Calculated properties

Crystal, Space group, Theory, Bulk modulus [GPa]
HfTaWB2, Amm2, r²SCAN, 260